TaNi₄Cu [No. 216], Al_{Ni} center, 1 in 16 by r²SCAN => D(E) averaged from about 0.4 eV below to about 0.4 eV above EF 0.670 states/eV per atom
PtCu₂Al [No. 119] by HSE06 => D(E) averaged from about 0.4 eV below to about 0.4 eV above EF 0.274 states/eV per atom